First-principles data

Formula & Symmetry & System & experimental value & Method & Remark & Result \\
\hline
ordered Ga0.4Al0.6P0.4As0.6 & Imm2 & biaxially strained by -3% in the (100) plane, cell otherwise fixed & - & PBE & - & reciprocal of the direction-averaged inverse hole effective mass 0.244 m0; energy relative to the unstrained structure 23.70 meV atom⁻¹; average in-plane stress (tensile positive) -5.906 GPa \\
Sb3ScSe2Te4 & - & sheet, on the lattice of Sb3GaSe2Te4 & - & PBE & - & reciprocal of the direction-averaged inverse hole effective mass 0.793 m0 \\
titanium oxide TiO2 & Pnma & +3% isotropic strain within the (001) plane & unstrained TiO2 (anatase, I41/amd): hole mass = 0.8 m_e & LDA & - & reciprocal of the direction-averaged inverse hole effective mass 1.832 m0 \\
Mg3S2Se & P-6m2 & - & - & PBEsol & - & reciprocal of the direction-averaged inverse hole effective mass 0.511 m0 \\
AlB3N4 & Pm & - & - & GLLB-SC & doubtful & reciprocal of the direction-averaged inverse hole effective mass 0.921 m0 \\
TaVO5 & Pmm2 & +4.5% shear strain between [010] and [001] & - & r2SCAN & - & reciprocal of the direction-averaged inverse hole effective mass 2.491 m0; energy relative to the unstrained structure 4.997 meV atom⁻¹; τ 2.733 GPa \\
lanthanum gallium oxide LaGaO3 & Imma & +1.5% [001] uniaxial strain & - & PBE & doubtful & reciprocal of the direction-averaged inverse hole effective mass 1.596 m0 \\
Si2GeO6 & C222 & +2% isotropic strain within the (001) plane & - & PBEsol & doubtful & reciprocal of the direction-averaged inverse hole effective mass 2.599 m0 \\
PbHgSSe & Pmm2 & - & - & r2SCAN & doubtful & reciprocal of the direction-averaged inverse hole effective mass 0.889 m0 \\
zirconium chloride ZrCl4 & P2/c & P = 6 GPa & - & LDA & doubtful & reciprocal of the direction-averaged inverse hole effective mass 1.027 m0 \\
titanium tin sulfide TiSn2S6 & P-3m1 & biaxially strained by +2.4% in the (0001) plane, cell otherwise fixed & - & LDA & - & reciprocal of the direction-averaged inverse hole effective mass 0.846 m0 \\
Na2MgGeO4 & Pmm2 & - & - & PBEsol & doubtful & reciprocal of the direction-averaged inverse hole effective mass 0.887 m0 \\
Mg2CdIn2SiO8 & Cm & +0.8% isotropic strain within the (001) plane & - & r2SCAN & doubtful & reciprocal of the direction-averaged inverse hole effective mass 2.386 m0 \\
GeSiO4 & C2 & - & - & PBEsol & doubtful & reciprocal of the direction-averaged inverse hole effective mass 4.593 m0 \\
ordered Mg0.75Zn0.25Se & P4/mmm & - & - & LDA & doubtful: the gap is so narrow that the bands may be inverted & reciprocal of the direction-averaged inverse hole effective mass 0.474 m0 \\
Hf3S5Se & P3m1 & - & - & PBE+D3(BJ) & - & reciprocal of the direction-averaged inverse hole effective mass 0.301 m0; Voigt–Reuss–Hill shear modulus 27.88 GPa; Young's modulus E in the Hill approximation 67.43 GPa; C11 139.6 GPa; C12 25.68 GPa \\
Pb3Ge2Te5 & R-3m & +1% isotropic strain within the (10-10) plane & - & PBEsol & - & reciprocal of the direction-averaged inverse hole effective mass 0.102 m0; energy relative to the unstrained structure 1.529 meV atom⁻¹; average in-plane stress (tensile positive) 0.853 GPa \\
Ta2O5 & Cmmm & -1.5% biaxial strain in the (001) plane & - & SCAN & - & reciprocal of the direction-averaged inverse hole effective mass 2.181 m0 \\
Li2TaNbO6 & R3 & - & - & mBJ & - & reciprocal of the direction-averaged inverse hole effective mass 2.496 m0 \\
BVO4 & I-4 & at 6 GPa & - & r2SCAN & doubtful & reciprocal of the direction-averaged inverse hole effective mass 2.531 m0 \\
ordered Ga1.5Al0.5O3 & Cm & under uniaxial strain of +2% in the [010] direction, other dimensions fixed & - & LDA & - & reciprocal of the direction-averaged inverse hole effective mass 4.913 m0 \\
AlB7N8 & Cm & P = 2 GPa & - & vdW-DF-C09 & doubtful & reciprocal of the direction-averaged inverse hole effective mass 1.080 m0 \\
cesium lead iodide CsPbI3 & Pm-3m & - & - & PBE+D3 & - & reciprocal of the direction-averaged inverse hole effective mass 0.112 m0 \\
barium zirconium lead oxide Ba2ZrPbO6 & P4/mmm & - & - & PBEsol & doubtful & reciprocal of the direction-averaged inverse hole effective mass 1.176 m0 \\